DFT results

Compound, Case, Method, Remark, CBM weight on layer 1 from the bottom [%], CBM weight on layer 2 from the bottom [%], CBM weight on layer 3 from the bottom [%], CBM weight on layer 4 from the bottom [%]
a 4-layer stack of WS2 in AbA BcB AbA BaB stacking, "sites lettered from the bottom, anions in capitals", r2SCAN+rVV10, not checked against measurements, 10, 22, 44, 24
4-layer stack of H-MoTe2 in AbA BcB CaC AcA stacking, "stacking order: bottom → top, anions: uppercase", rev-vdW-DF2 with spin-orbit coupling, not checked against measurements, 28, 38, 24, 9
"MoS2 (4 layers, AbA CaC AbA BcB polytype)", "stacking order: bottom → top, anions: uppercase", HSE06 on r2SCAN+rVV10 geometries, not checked against measurements, 0.00, 100, 0.00, 0.00